r²SCAN ΔSCF on r²SCAN+rVV10 geometries run on non-crystalline InGaZnO4 carrying 6.9 OH per nm² of surface, surface Ga atom (bonded to 3 O, and to C of the adsorbate; 2.2 Å below the adsorbate-free surface's top heavy atom) beside intact adsorbed CO, coverage 0.86 per nm² (remark: its lab check passed, but had no case like this; one small patch, and a learned potential made the glass; the surface is metastable, as it has a lower form; its calibration, in a metal, may not carry over; at best metastable, as a reacted form is lower; a bond of the surface opens) finished: Ga 2p3/2 binding energy (referenced to the vacuum level of the adsorbate-free surface, calibrated to one measured line) = 1122.03 eV